When TiRuIrAl (P4mm) is calculated with r2SCAN, the bulk modulus is 239 GPa.

When a substitutional As impurity at the Si site in PtPdSi (F4̄3m) (on 1 of 8 sublattice sites) is calculated with PBE, the density of states within about 0.4 eV of the Fermi level is 0.471 states/eV per atom.

We ran HSE03 on thallium bismuth diselenide (112̄0) (R3̄m) (film 4.3 angstroms in thickness) and found that its calculated smallest direct gap is 2.164 eV.

When GeSiN₂O (010) (Cm) (film 8.9 angstroms in thickness) is calculated with HSEsol, the ionization energy is 7.52 eV.

When rock-salt baria (001) (Fm3̄m) (film 8.4 angstroms in thickness) is calculated with rigid-ion Morse (force field), the surface energy is 0.58 J/m².

When a substitutional Li impurity at the Zn site in BaZnSbF (P4/nmm) (on 1 of 8 sublattice sites) is calculated with r2SCAN, the lattice constant a is 4.449 Å, the lattice constant c is 9.774 Å, the mean distance from the doped site to its 4 nearest neighbours is 2.783 Å and the change in volume per atom is 0.246 %.

We ran PBE on a substitutional Pb impurity at the Mg site in Mg₃Sc (Pm3̄m) (on 1 of 24 sublattice sites) and found that its density of states within about 0.4 eV of the Fermi level is 0.817 states/eV per atom.

When La4AlFe3O12 (Im-3m) is calculated with PET-OMat-S (machine-learned potential) (remark: doubtful: the cell and its end members may not have kept one structure), the energy of mixing from LaAlO3 and LaFeO3 in the Pm-3m structure is -2.624 meV/atom.